Calculated properties

Ba<sub>2</sub>MnBr<sub>6</sub> (space group P2<sub>1</sub>/c) by r2SCAN+U+rVV10 → average Ba Bader charge 1.58 e, average Mn Bader charge 1.34 e, average Br Bader charge -0.75 e
In<sub>2</sub>SiSeS<sub>2</sub> (space group C2/m) by r2SCAN+rVV10 → average In Bader charge 0.66 e, average Si Bader charge 2.55 e, average Se Bader charge -1.15 e, average S Bader charge -1.36 e
C<sub>2</sub>H<sub>5</sub>KN<sub>3</sub>O<sub>4</sub>PS (space group P-1) by r2SCAN+rVV10 → average K Bader charge 0.89 e, average C Bader charge 2.00 e, average P Bader charge 3.32 e, average O Bader charge -1.33 e, average N Bader charge -1.54 e, average H Bader charge 0.57 e
Ba<sub>4</sub>AgGa<sub>5</sub>Se<sub>12</sub> (space group P-4) by r2SCAN+rVV10 → average Ag Bader charge 0.13 e, average Ba Bader charge 1.49 e, average Ga Bader charge 1.07 e, average Se Bader charge -0.96 e